At the optB88-vdW//rev-vdW-DF2 level, the reaction MoH2(EtCp)2* → MoH2(EtCp)* + (EtCp)* on Mo(110) precovered with 1.7 (EtCp) per nm² (1.75 nm² cell) (remark: the same calculation in rev-vdW-DF2 missed its lab check on clean surfaces' barriers; only an estimate, as no saddle converged) shows an energy of the transition state relative to the gas-phase reactant of -3.25 eV and an energy of the transition state less that on the clean surface, both relative to the gas of 1.06 eV.